According to rev-vdW-DF2, a sheet of 2H-SnS2 (P-3m1) (2 layers) has an orientationally averaged effective hole mass (harmonic average) of 0.441 mₑ.

At the r²SCAN+D3(BJ) level, Sn<sub>2</sub>PtSe<sub>2</sub>S<sub>4</sub> (Cm) shows an orientationally averaged effective hole mass (harmonic average) of 0.668 mₑ and a mixing enthalpy with respect to C2/m Sn<sub>2</sub>PtS<sub>6</sub> and C2/m Sn<sub>2</sub>PtSe<sub>6</sub> of 15.69 meV/atom.

At the DFT-HSE06 level, MgAlGaS<sub>2</sub>Se<sub>2</sub> (P1) shows an orientationally averaged effective hole mass (harmonic average) of 1.264 mₑ and a mixing enthalpy with respect to P1 MgGa<sub>2</sub>S<sub>2</sub>Se<sub>2</sub> and P1 MgAl<sub>2</sub>S<sub>2</sub>Se<sub>2</sub> of 0.585 meV/atom.

According to DFT-PBEsol, the rubidium zinc germanide Rb<sub>2</sub>ZnGe (Cmcm) has an orientationally averaged effective hole mass (harmonic average) of 1.242 mₑ, a G<sub>VRH</sub> of 7.20 GPa, a Hill Young's modulus E<sub>H</sub> of 18.73 GPa, a Hill-averaged Poisson ratio of 0.301 and a v<sub>L</sub> (polycrystal) of 2.571 km/s.